Calculated properties

elementary step SiH3N(CH3)2* → SiH2N(CH3)2* + H* on RuSi(110) (CsCl structure, Ru/Si termination) precovered with 7.2 Cl nm⁻², in-plane cell area 0.97 nm² by optB88-vdW//rev-vdW-DF2 (remark: the same calculation in rev-vdW-DF2 missed its lab check on clean surfaces' barriers; the surface itself rearranges; the layer rearranges into a higher form than its reference, and a lower one may exist; the barrier may be too high, as the path starts above the reactants' lowest state) → activation energy from the adsorbed reactant 0.69 eV
the aqueous oxidation of the Si-H bond of SiH(SiH3)F-H (a cluster model of silicon) by H2O2, 3 further explicit waters, etchant at 1 mol/L, multistep oxidation by ωB97M-V/SMD//B3LYP-D4 (remark: this method missed its lab check) → electronic energy of the reactant complex relative to the isolated reactants -28.2 kJ/mol, electronic energy of TS1 (Si–O bond formation and H transfer) relative to the separated reactants -6.3 kJ/mol, adduct-intermediate electronic energy measured from the reactants at infinite separation -6.7 kJ/mol, ΔE(TS2) relative to separated reactants, H-O formation with Si-H and O-O cleavage and H transfer 57.8 kJ/mol, electronic energy of the product complex relative to the isolated reactants -479.2 kJ/mol
SiO2 on (001) silicon, Si atom (bonded to 3 Si at 2.28 to 2.33 Å; 2.7 Å from the defect's centre; 2.2 Å into the Si from the interface) at C on Si's site with added H (charge -1; 3.8 Å into the Si from the interface) in a stack by HSE (remark: one small model of the interface) → ground-state Si partial charge from intrinsic atomic orbitals -0.41 e
the reaction SiF2I2* → SiFI2* + F* on Si-terminated Mo5Si3(110) by r²SCAN+rVV10//rev-vdW-DF2 (remark: not checked against measurements) → energy of reaction with all species adsorbed separately -0.72 eV